Calculated properties

At the r2SCAN meta-GGA level, Ag2 Ge1 Mg1 Te4 (space group I$\bar{4}$) shows a volume of 31.9 Å^3/atom.

According to DFT-LDA, the (100) surface plane of B4 Ca1 (space group P4/mbm) has an electron work function of 3.87 eV.

According to BEEF-vdW, on RPBE's structures, the (10$\bar{1}$4) surface plane of C2 Ti1 V1 (space group R$\bar{3}$m) has a H adsorption energy (BEEF-vdW) of 0.03 eV, an OH adsorption energy (BEEF-vdW) of -0.18 eV and a BEEF-vdW adsorption energy difference E$_{ads}$(H) − E$_{ads}$(OH) of 0.21 eV.

At the r2SCAN meta-GGA level, Fe1 Ga1 Sn1 (space group I4mm) shows a calculated bandgap energy of 0.00 eV.

At the r2SCAN+U level, F48 Mn23 Sn1 (space group P1) shows a total magnetic moment per atom of 0.07 μB/atom.

At the HSE06 hybrid DFT level, Ag1 In1 S4 Zn2 (space group I$\bar{4}$2m) shows a total magnetic moment per atom of 0.00 μB/atom.

At the r2SCAN (on a learned potential's structures, which DFT didn't relax again where its forces were small, with any size correction from that potential's own relaxations) level, ordered Ga$_{0.25}$Al$_{1.75}$O$_3$ (space group R$\bar{3}$) shows an interstitial Cu migration barrier along the lowest-energy path of 1.691 eV.

At the the study of a defect (r2SCAN+rVV10, against HSE06's band edges) level, the oxygen interstitial in Ag1 In1 Mg2 Se4 (space group Cm) shows a defect formation energy (DFE) with E$_F$ at the center of the band gap, under defect-favoring growth conditions of 2.23 eV and an energy to form the interstitial from its elemental reservoir at a mid-gap Fermi level of -0.94 eV.